DFT results

zinc-blende InP [F-43m], C_P–C_P complex, charge +1, spin 1/2, about Cs symmetry, nucleus: P with 4 In at 2.55 to 2.57 Å, 2.55 Å from the atom with the most spin, mean of 2 alike / HSE06 (remark: this charge is never the stable one; the isotropic part lacks core polarization) / smallest-magnitude principal value of the ³¹P hyperfine tensor: 63.2 MHz / ³¹P A-tensor principal component of second-largest magnitude: 64.7 MHz / ³¹P principal hyperfine coupling constant (largest in magnitude): 104 MHz